{"compound": "Ba2Sc2O5", "space_group": "Cm, monoclinic", "method": "HISS", "theoretical largest eigenvalue gap in the neighborhood of the Fermi level [eV]": 4.931, "theoretical occupied-unoccupied gap [eV]": 4.931}
{"compound": "PbCd3Se2Te2", "space_group": "Pm, monoclinic", "system": "Se_i^{0}, periodic cell with 32 atoms", "method": "HSE06 hybrid DFT", "theoretical largest eigenvalue gap in the neighborhood of the Fermi level [eV]": 1.733, "theoretical occupied-unoccupied gap [eV]": 1.733}
{"compound": "ZrRuP", "space_group": "P31m", "system": "neutral Zr vacancy, 27-atom cell", "method": "DFT (PBEsol)", "density of electronic states g(E) within roughly 0.4 eV on either side of the Fermi level [states/eV per atom]": 0.484}
{"compound": "MgScPd6", "space_group": "P4/mmm, tetragonal", "system": "Mg_Sc^{0}, pure-element reservoirs, 32-atom supercell", "method": "AM05", "remark": "doubtful: it includes the strain energy of another functional's geometry", "formation energy [eV]": 1.66}
{"compound": "Ir3Rh3Pt", "space_group": "R-3, rhombohedral", "method": "MACE-MPA-0 (machine-learned potential)", "elastic constant C44 [GPa]": 152.9, "Poisson's ratio from the Hill-averaged bulk and shear moduli": 0.287, "longitudinal sound velocity vl (polycrystalline) [km s⁻¹]": 5.607, "transverse wave speed cT in a polycrystalline solid [km s⁻¹]": 3.065, "elastic-constant Debye temperature TD [K]": 418.4}
{"compound": "(100)-oriented CaCo2B2N surface", "space_group": "I4/mmm, tetragonal", "system": "slab thickness = 6.9 Å", "method": "HSE06 hybrid DFT", "remark": "doubtful", "work function [eV]": 3.75}
{"compound": "Y2PdGa", "space_group": "Fm-3m", "method": "r²SCAN+D3(BJ)-ATM", "ΔEf [eV atom⁻¹]": -0.78}
{"compound": "Cd6S2Se3Te", "space_group": "P31m", "system": "(10-10) surface, 6.4 Å film", "method": "TM", "remark": "doubtful: it includes the strain energy of another functional's geometry", "surface energy σ [J/m2]": 0.38}
{"compound": "(010)-oriented CuBSSe surface", "space_group": "Cc, monoclinic", "system": "slab thickness = 7.2 Å", "method": "BEEF-vdW", "ionization energy [eV]": 5.36}
{"compound": "In2B5N7", "space_group": "Cm, monoclinic", "system": "Al_B (site 4 of 5), 1/15 substitution", "method": "DFT (PBEsol)", "substitutional energy [eV]": -0.34}
{"compound": "(010)-oriented SrSbO2Cl surface", "space_group": "P21/m, monoclinic", "system": "slab thickness = 4.2 Å", "method": "DFT (PBEsol)", "E_vac − E_CBM [eV]": 2.85}
{"compound": "1T-platinum diselenide", "method": "HSE06 hybrid DFT", "density of electronic states g(E) within roughly 0.4 eV on either side of the Fermi level [states/eV per atom]": 0.148}